First-principles data

AlIn<sub>2</sub>P<sub>2</sub>As (P3m1, #156) was studied in GGA-PBEsol, where its volume equals 24.5 Å³/atom. Within GGA-PBEsol, Cd2PbS3 (I-4m2) is found to have a mean electron mass of 0.29 m_e. Within PET-OMat-S (machine-learned potential), TaSiC<sub>2</sub> (R3m, #160) is found to have a shear modulus (Hill average) of 88.45 GPa, a Young's modulus (Hill average) of 230.2 GPa, an elastic constant C11 of 353.5 GPa, an elastic constant C12 of 111.8 GPa, an elastic constant C13 of 101.2 GPa and an elastic constant C33 of 400.9 GPa. ordered AlAs<sub>0.5</sub>Sb<sub>0.5</sub> (P-4m2, #115) (under biaxial strain of -1% in the (001) plane) was studied in GW (G0W0 from PBE), where its computed band gap equals 1.40 eV.